Computed values

- TmBi2O4Cl in P4/mmm, no. 123: hybrid DFT (HSE06) (remark: 4f levels left out) calculated smallest valence-to-conduction band separation at the same k-point 2.75 eV
- AcSeBr in P21/c, no. 14: hybrid DFT (HSE06) calculated smallest valence-to-conduction band separation at the same k-point 3.89 eV
- BaTiN2 in P4/nmm: DFT (r2SCAN) calculated smallest valence-to-conduction band separation at the same k-point 1.20 eV
- ZnInAlO4 in Cmcm, no. 63: hybrid DFT (HSE06) calculated smallest valence-to-conduction band separation at the same k-point 3.53 eV, calculated band gap with SOC 3.35 eV, calculated density 5.59 g/cm3, E_compound − E_competing phases 94 meV atom⁻¹
- Zn2Ge3O8 in P4332: r2SCAN0 calculated smallest valence-to-conduction band separation at the same k-point 6.05 eV, calculated density 5.83 g/cm3, E_compound − E_competing phases 9 meV atom⁻¹ [experiment: density = 5.72 g/cm³ (ordered spinel, X-ray density)]
- KSmS2 in R-3m, no. 166: hybrid DFT (HSE06) (remark: 4f levels left out) calculated smallest valence-to-conduction band separation at the same k-point 3.75 eV
- La2Si3O9 in P-1, no. 2: hybrid DFT (HSE06) calculated smallest valence-to-conduction band separation at the same k-point 6.26 eV
- Mn2CrSbO6 in R3, no. 146: r2SCAN+U calculated smallest valence-to-conduction band separation at the same k-point 2.44 eV, calculated band gap with SOC 2.21 eV
- sulvanite-type Cu3VTe4: hybrid DFT (HSE06) calculated smallest valence-to-conduction band separation at the same k-point 1.34 eV
- ordered BeGe0.5Si0.5N2 in I-4, no. 82: r2SCAN+rVV10 calculated smallest valence-to-conduction band separation at the same k-point 4.12 eV
- Cs2Hf(BO3)2 in R-3m: hybrid DFT (HSE06) calculated smallest valence-to-conduction band separation at the same k-point 5.61 eV
- Ba3Ga2O6 in I4/mmm, no. 139: hybrid DFT (HSE06) calculated smallest valence-to-conduction band separation at the same k-point 2.94 eV, calculated band gap with SOC 2.42 eV
- La4Ti5Si4O22 in C2/m, no. 12: hybrid DFT (HSE06) calculated smallest valence-to-conduction band separation at the same k-point 1.34 eV, calculated density 4.92 g/cm3, E_compound − E_competing phases -4 meV atom⁻¹
- Ag5In2Cl12 in P-1, no. 2: hybrid DFT (HSE06) calculated smallest valence-to-conduction band separation at the same k-point 0.61 eV, calculated band gap with SOC 0.56 eV
- monoclinic Ag3VO4: hybrid DFT (HSE06) calculated smallest valence-to-conduction band separation at the same k-point 2.46 eV, calculated band gap with SOC 2.04 eV
- ordered Mg0.25Cd0.5Zn0.25Te in I-4, no. 82: hybrid DFT (HSE06) calculated smallest valence-to-conduction band separation at the same k-point 2.05 eV, calculated band gap with SOC 1.75 eV, calculated density 5.13 g/cm3, E_compound − E_competing phases 6 meV atom⁻¹